First-principles data

## parallel-plate capacitor of wurtzite-type Al$_{0.67}$Sc$_{0.33}$N(0001) with both Pt(111) plates grounded, 8 cation planes thick, ordered alloy with zigzag chains of the rarer cation, fcc Pt strained to fit the film, abrupt single-domain model, with W in place of the metal of the electrode's first plane at its top interface, polarized away from the top interface, planes counted from the interface that the polarization points away from
r²SCAN+rVV10 results
remark: not checked against measurements
out-of-plane polar displacement of cations relative to anions in cation layer 7: 0.55 Å
out-of-plane polar displacement of cations relative to anions in cation layer 8: 0.60 Å

## clean (0001) surface of hexagonal La$_2$O$_3$, surface O atom (bonded to 4 La; 0.7 Å below the adsorbate-free surface's top heavy atom) beside intact adsorbed hexafluoroacetylacetone (enol), adsorbed at an areal density of 0.83/nm²
HSE06 ΔSCF on r²SCAN+rVV10 geometries results
remark: its lab check passed, but had no case like this; the substrate's O line converged slowly; a little less sure, as it converged slowly
O 1s CLS relative to the substrate component: -0.07 eV